Simulation summary

## Rh substituting for one Ir atom at a depth of 3.8 Å in Ir(100)
rev-vdW-DF2 results
remark: this method missed its lab check on pure metals; the real surface reconstructs, unlike this one
E_f(Rh_Ir) with respect to solid Rh and Ir: -0.09 eV

## decomposition of surface-bound H2O to surface-bound OH and H on Mo(321) with 3.0 coadsorbed (CH3)3CN per nm², 1.67 nm² cell
r2SCAN+rVV10//rev-vdW-DF2 results
remark: the same calculation in rev-vdW-DF2 missed its lab check on clean surfaces' barriers; the layer has a lower arrangement that the search missed; counts from the reactant's rearranged layer; the top may be too high, as its layer is in a higher form than the reactant's; the search may have missed a lower arrangement of the layer; any barrier to entering the layer is left out
apparent activation barrier, referenced to the gas-phase reactant: -0.54 eV

## the gas-phase abstraction Sc(N(CH3)2)3 + H → Sc(CH3NCH2)(N(CH3)2)2 + H2
ωB97X-D3(BJ) results
298 K reaction entropy at 1 bar: 30.1 J/(mol K)
reaction zero-point energy change ΔE_ZPE: -7.7 kJ/mol

## wurtzite GaN (space group P63mc), Ca on Ga's site next to S on N's site, in its lowest form at each charge
r²SCAN results
remark: not checked against measurements
algebraically smallest eigenvalue of P_ij, the elastic dipole tensor, in the 0 charge state (positive if the crystal expands): 20.1 eV
P_2 (q = 0), elastic dipole tensor eigenvalue with P_1 ≤ P_2 ≤ P_3 (positive for expansion): 31.1 eV
largest principal value of the elastic dipole tensor in charge state 0 (positive for lattice expansion): 31.1 eV

## a CuInP2S6-type monolayer of CuBiP2S6 at the transition state of uniform reversal with its dipole like the polar form's, the polar form is taken with its dipole pointing up, in an applied vertical field D/ε0, positive upward, atoms held fixed
LDA results
remark: not checked against measurements
energy relative to its polar form at 2 V/nm: 170.29 meV per 10-atom cell

## a-In-Zn-O (cation ratio In:Zn = 1:2), O atom (neighbours Zn at 1.96 Å (which has 4 O), Zn at 1.98 Å (4 O), Zn at 1.99 Å (4 O), In at 2.09 Å (5 O)), defect-free, quenched sample 4, 1 eV broadening, energy scale calibrated to ZnO's measured peak
LAK with a full core hole on r2SCAN geometries results
remark: such values missed their lab check; a learned potential made the glass
O K-edge absorption onset at a cross section of 0.25 Mb: 531.90 eV
center of gravity of the O K-edge absorption from 528 to 548 eV: 538.59 eV
energy of the 1st of 3 peaks in the oxygen K-edge X-ray absorption spectrum: 535.0 eV
photon energy of O K-edge absorption peak 2 of 3: 537.6 eV
photon energy at the 3rd of 3 O K-edge absorption maxima: 540.0 eV

## bare GaAs(110), reaction H2 → H* + H* (dissociative adsorption), 1.35 nm² cell
r2SCAN+rVV10 results
remark: this method missed its lab check on barriers
activation energy from the adsorbed state: 1.28 eV
energy of the transition state above the separated reactants: 1.20 eV
reverse barrier height E_b,rev: 0.83 eV
overall activation energy, largest rise from any state to a later one: 1.28 eV

## GaP, substitutional W on the Ga site (W_Ga), charge +1, spin 1, about Td symmetry, nucleus: Ga with 4 P at 2.35 to 2.40 Å, 3.89 Å from the atom with the most spin, mean of 12 alike
PBEsol on HSE06 geometries results
remark: the isotropic part lacks core polarization
A_iso(⁶⁹Ga): 66.2 MHz
axial hyperfine coupling constant b of ⁶⁹Ga (with A∥ = a + 2b): 3.82 MHz